Calculated properties

[DFT (r2SCAN)] ScPt6Sn (P4/mmm): bulk elastic modulus = 219 GPa
[DFT (r2SCAN)] Li4TaO5 (I4/m): bulk elastic modulus = 92 GPa
[DFT (r2SCAN)] Hf2MnRh (P4/mmm): bulk elastic modulus = 186 GPa
[r2SCAN+rVV10] Sr4PS2 (Cmcm): bulk elastic modulus = 43 GPa